Q: What does r2SCAN+D3(BJ) give for InGaBAlP4 (space group Pm, No. 6) (remark: doubtful: it includes the strain energy of another functional's geometry)?
A: The mixing energy relative to InGa2AlP4 and InB2AlP4 in the Pm structure is 17.98 meV per atom.